Computed values

crystal  space group  case  method  result
IrAgCu2 intermetallic  P4/mmm  pressurized to 5 GPa  GGA-PBEsol  calculated electronic band gap 0.00 eV
BaZnCd3  I4mm  -  HSE  heat of formation -0.25 eV/atom